Crystal	Space group	Case	Functional	Remark	E$_{surf}$ [J/m^2]
AuCu3-type Sn$_3$Y	Pm-3m	(111)-oriented surface, film thickness 8.0 Å	PBEsol	-	0.51
Ir$_2$Si	Pnma	(010)-oriented surface, film thickness 6.0 Å	PET-MAD-S 1.6 (machine-learned potential)	-	2.27
BaGeAs$_2$	I-42d	(110)-oriented surface, film thickness 13.2 Å	PBEsol	-	0.46
VTaSi	Pnma	(001)-oriented surface, film thickness 15.7 Å	r2SCAN+SOC	doubtful: it includes the strain energy of another functional's geometry	3.01
TiZrThO$_6$	Cm	(010)-oriented surface, film thickness 7.8 Å	HSE06	-	0.95
CdKRbO$_2$	I4mm	(100)-oriented surface, film thickness 8.0 Å	PBEsol	-	0.32
HfNb3CN2	Imm2	(100) surface, 11.0 Å film	PBEsol	-	1.97
Ta$_3$TiC$_2$Sn$_2$	P3m1	(11-20)-oriented surface, film thickness 6.4 Å	PBEsol	-	2.28